NbRu2V [P4/mmm, no. 123]
functional: DFT (r2SCAN)
near-Fermi-level density of states (DOS, window half-width ≈ 0.2 eV): 1.488 states/eV per atom
Fermi-surface average of vF: 3.359 10⁵ m/s

Al3Ga2N5 [R3m, no. 160], P = 4 GPa
functional: DFT (r2SCAN)
lowest zone-centre optic mode frequency (negative when imaginary): 97.84 cm-1
isotropic average of the lattice thermal conductivity tensor at 300 K: 146.3 W/(m·K)
κL (⊥ c, 300 K): 177.5 W/(m·K)
direction-averaged lattice contribution to the thermal conductivity at 300 K with every element isotopically pure: 157.8 W/(m·K)

C11b AlCr2 [I4/mmm, no. 139], biaxial ε∥ = +1.6%, (110) plane
functional: DFT (r2SCAN)
atomic volume: 12.6 Å³/atom

Li3AlP2 [Ibam]
functional: DFT (PBEsol)
lowest zone-centre optic mode frequency (negative when imaginary): 70.35 cm-1

Cr4NbTa [F-43m, no. 216], at the lattice parameters of HfNbCr4
functional: MS-B86bl
near-Fermi-level density of states (DOS, window half-width ≈ 0.2 eV): 1.010 states/eV per atom

AgGaY [P-6m2, no. 187]
functional: DFT (PBEsol)
near-Fermi-level density of states (DOS, window half-width ≈ 0.4 eV): 0.524 states/eV per atom
G_VRH: 44.55 GPa
E_VRH: 113.9 GPa
elastic tensor component C11: 171.1 GPa
elastic tensor component C12: 65.97 GPa
elastic tensor component C13: 53.35 GPa

GeSi3Sn2 [P3m1, no. 156]
functional: PET-OMat-S (machine-learned potential)
K0: 57 GPa

Hf5S6Ti [P-62m, no. 189], biaxial ε∥ = +1%, (0001) plane
functional: r2SCAN+SOC
near-Fermi-level density of states (DOS, window half-width ≈ 0.4 eV): 0.133 states/eV per atom
E_strain: 2.904 meV per atom
avg. in-plane stress (+ = tension): 2.751 GPa